compound  space group  case  theory  result
Ga2S4Zn  P-42m  electrons in the conduction band  r²SCAN + spin-orbit coupling  S (300 K, doping 1e+18 cm⁻³) -310 μV/K; S (300 K, doping 1e+19 cm⁻³) -134 μV/K; S (300 K, doping 1e+20 cm⁻³) -54 μV/K
N3Sr2V  C2/c  electrons in the conduction band  r²SCAN + spin-orbit coupling  S (300 K, doping 1e+18 cm⁻³) -522 μV/K; S (300 K, doping 1e+19 cm⁻³) -326 μV/K; S (300 K, doping 1e+20 cm⁻³) -148 μV/K; S (300 K, doping 1e+21 cm⁻³) -43 μV/K
Ba2Bi2Ca2Se  I4/mmm  electrons in the conduction band  HSE06 + spin-orbit coupling  S (300 K, doping 1e+18 cm⁻³) -333 μV/K; S (300 K, doping 1e+19 cm⁻³) -154 μV/K; S (300 K, doping 1e+20 cm⁻³) -54 μV/K
In2Se2S  C2/m  electrons  r²SCAN + spin-orbit coupling  S (300 K, doping 1e+18 cm⁻³) -264 μV/K; S (300 K, doping 1e+19 cm⁻³) -104 μV/K; S (300 K, doping 1e+20 cm⁻³) -83 μV/K; S (300 K, doping 1e+21 cm⁻³) -33 μV/K